r2SCAN+rVV10 run on hydroxylated α-cristobalite SiO2(101) with 4.9 single silanols per nm², reaction O-Cu(dmap)* + H2 → O-CuH* + Hdmap (co-reactant's ligand exchange; following O-H* + Cu(dmap)2 → O-Cu(dmap)* + Hdmap; the grafted Cu is bonded to one O and one OH of the surface; dmap = 1-dimethylamino-2-propoxo), lateral cell area of 1.63 nm² (remark: not checked against measurements; the reference surface relaxed to a lower form) finished: adsorption energy before reaction (negative if bound) = -0.06 eV, reaction energy (from the separated reactants to the separated products) = 2.01 eV, reaction energy (from the separated reactants to the adsorbed products, before desorption) = 0.39 eV, desorption energy of the gaseous product = 1.61 eV